Q: What does r2SCAN give for the 4H-SiC–a-Ti0.8Hf0.2O2 interface (remark: a learned potential made the glass)?
A: The gate dielectric density is 4.50 g/cc and the relative permittivity of the insulating film at optical frequencies is 4.67.

Task: estimate the r2SCAN result for amorphous BeO on GaN (remark: a learned potential made the glass).
Answer: gate dielectric density 2.38 g/cc and relative permittivity of the insulating film at optical frequencies 2.65

Task: estimate the r2SCAN result for the GaN–a-SnO2 interface (remark: a learned potential made the glass).
Answer: gate dielectric density 6.07 g/cc and relative permittivity of the insulating film at optical frequencies 4.12

Task: estimate the r2SCAN result for the 4H-SiC–a-Er0.5Ta0.5O1.71N0.19 interface (remark: a learned potential made the glass).
Answer: gate dielectric density 8.36 g/cc and relative permittivity of the insulating film at optical frequencies 4.16

Task: estimate the r2SCAN result for amorphous Y0.8P0.2O1.7 on 4H-SiC (remark: a learned potential made the glass).
Answer: gate dielectric density 4.42 g/cc and relative permittivity of the insulating film at optical frequencies 3.33

Q: What does r2SCAN give for amorphous Al0.7Ca0.3O1.35 on GaN (remark: a learned potential made the glass)?
A: The gate dielectric density is 2.72 g/cc and the relative permittivity of the insulating film at optical frequencies is 2.65.

Task: estimate the r2SCAN result for the 4H-SiC–a-Ta2Zr2O9 interface (remark: a learned potential made the glass).
Answer: gate dielectric density 6.25 g/cc and relative permittivity of the insulating film at optical frequencies 4.12

Task: estimate the r2SCAN result for amorphous Hf1O1.71N0.19 on GaN (remark: a learned potential made the glass).
Answer: gate dielectric density 9.21 g/cc and relative permittivity of the insulating film at optical frequencies 4.43